Computed values

cubic RuAl(111) grown on hexagonal Nb2GaC(0001) was studied in r2SCAN+rVV10, where its work of separation equals 5.25 J/m², its shortest distance across equals 2.30 Å and its contact potential equals -0.401 eV.
Fd-3m NdPt2(110) on F-43m ZnSe(110) was studied in r2SCAN+rVV10 (remark: this method failed a lab check: work of separation), where its work of separation equals 1.57 J/m².
tetragonal SrHBr(001) grown on triclinic Nb2Se9(001) was studied in r2SCAN+rVV10, where its work of separation equals 0.108 J/m², its shortest distance across equals 3.41 Å and its interface dipole equals 0.247 eV.
Pm-3m ZrRu(110) on Pmmn Cu3Al(100) was studied in r2SCAN+rVV10, where its work of separation equals 3.67 J/m², its shortest distance across equals 2.54 Å and its contact potential equals -0.706 eV.